Simulation summary

According to HSE06 + Boltzmann transport with a constant mean free path, Ba2BiSb2 (Immm, #71) (crystal structure from r²SCAN, cell edges a, b, c in order of increasing length) (remark: not checked against measurements; without dispersion, so weakly bound layers or chains may lie too far apart) has a transverse orbital magnetoresistance Δρ/ρ (averaged over three axes, with field times mean free path at 100 T nm) of 2.4 %, a transverse orbital magnetoresistance Δρ/ρ (averaged over three axes, with field times mean free path at 1000 T nm) of 58 %, a longitudinal orbital magnetoresistance Δρ/ρ (averaged over three axes, with field times mean free path at 100 T nm) of 1.4 % and a longitudinal orbital magnetoresistance Δρ/ρ (averaged over three axes, with field times mean free path at 1000 T nm) of 46 %. At the PBEsol + Boltzmann transport with a constant mean free path level, Ta2N (P-3m1, #164) (r2SCAN-relaxed structure) (remark: not checked against measurements) shows a transverse orbital magnetoresistance Δρ/ρ (averaged over three axes, with field times mean free path at 100 T nm) of 1.4 %, a transverse orbital magnetoresistance Δρ/ρ (averaged over three axes, with field times mean free path at 1000 T nm) of 31 %, a longitudinal orbital magnetoresistance Δρ/ρ (averaged over three axes, with field times mean free path at 100 T nm) of 0.66 % and a longitudinal orbital magnetoresistance Δρ/ρ (averaged over three axes, with field times mean free path at 1000 T nm) of 15 %.